DFT results

Formula	Space group	Method	Result	expt.
pre-perovskite PbTiO3	I4/m	r2SCAN+rVV10	density 6.98 g/cc; signed distance to the hull of all other phases (positive above) 21 meV/atom; energy of cohesion 5.89 eV per atom	PbTiO3 (macedonite, tetragonal, P4mm): density 7.82 g/cm³ (natural mineral)
Nb$_3$Mn	Immm	r2SCAN meta-GGA	density 8.57 g/cc; signed distance to the hull of all other phases (positive above) 99 meV/atom; energy of cohesion 5.55 eV per atom; electronic density of states at the Fermi level N(E$_F$) 0.61 per eV per atom	-